crystal, symmetry, system, method, remark, formation energy E_f [eV]
Pb7S6Se, R-3, "neutral S vacancy, 28-atom cell, from the pure elements", GGA-PBEsol, doubtful, 1.80
trigonal Cd6Zn2SSe7, P3m1, "neutral missing selenium atom (site 4 of 7), 48-site supercell, all Δμ = 0 relative to the elemental phases", r²SCAN, -, 2.87
tetragonal TiPt9Cu2, P4/mmm, "neutral missing platinum atom (site 3 of 4), 48-site supercell, all Δμ = 0 relative to the elemental phases", r²SCAN, -, 1.48
orthorhombic Fe2Pd5Au, Pbam, "neutral missing gold atom, 32-site supercell, all Δμ = 0 relative to the elemental phases", MACE-MPA-0 (machine-learned potential), -, 1.37
tetragonal FeCoSn4, I422, "neutral missing tin atom, 24-site supercell, all Δμ = 0 relative to the elemental phases", r²SCAN, -, 0.66
Cd3ZnSTe3, Amm2, "neutral Te-on-S antisite, 32-atom cell, from the pure elements", r²SCAN, -, 0.03
orthorhombic MoPt2Si3, Pmc21, "neutral missing platinum atom (10-fold site), 24-site supercell, all Δμ = 0 relative to the elemental phases", PET-OMAD-S (machine-learned potential), -, 2.27
tetragonal Sc2Rh4ZnGa, P4/mmm, "neutral antisite scandium on the gallium sublattice, 32-site supercell, all Δμ = 0 relative to the elemental phases", r²SCAN, -, -0.06